First-principles data

intermetallic PtHg₇ (space group Fm3̄m, No. 225) by PBEsol => electronic DOS in a window of about ±0.2 eV centered on the Fermi energy 0.469 states/eV per atom
Li₄NCl (space group R3̄m, No. 166), biaxially strained by +3% in the (101̄0) plane by PBEsol => static dielectric constant 10
MnTiVO₄ (manganese titanium vanadium oxide) (space group Cm, No. 8) by v2-sregTM (remark: doubtful: the average over energy may be far from the value at the Fermi level itself, and can even change the other way) => electronic DOS in a window of about ±0.2 eV centered on the Fermi energy 0.212 states/eV per atom
MoFeGa (space group Imm2), spins 120° spiral by PBEsol => electronic DOS in a window of about ±0.4 eV centered on the Fermi energy 0.732 states/eV per atom, highest spin magnetic moment among all atomic sites 0.000 Bohr magnetons, relative energy ΔE (FM start = 0) -0.002 meV per Fe atom
intermetallic Co₂NiCu₅ (space group C2/m, No. 12) by PBEsol => net magnetic moment μ 0.4 μ_B/atom
9R-BaRuO₃ (space group R3̄m, No. 166), uniaxial [11̄00] strain of -0.75% by PBEsol => calculated electronic band gap 0.0 eV
dry ice (CO₂), under 8 GPa by r2SCAN+D4 (remark: doubtful) => conduction-band effective mass 4.18 mₑ
rock-salt RbF by PBEsol => lattice constant a 5.609 Å, crystal density 3.932 g cm⁻³, mean NN distance 2.805 Å, distance from rubidium to the closest atom in its first coordination shell 2.805 Å, longest Rb bond length in the first coordination shell 2.805 Å [experiment: a = 5.652 Å (fcc, 298 K), density 3.8665 g/cm³ (NaCl structure)]